DFT results

We ran PBEsol on rescaled r2SCAN geometries on I bound to the Si vacancy in orthorhombic iridium monosilicide (IrSi) in Pnma (I next to 6 Ir and 4 Si) (remark: not checked against measurements; the lowest interstitial has a host atom off its site, which may take a high barrier to reach; the small cell strains the interstitial, raising its energy) and found that its ZPE-uncorrected E_bind(I_i–vacancy) with attraction taken as positive is 5.46 eV and its E_b(I–vacancy) for interstitial I (positive = bound, incl. r²SCAN ZPE) is 5.46 eV.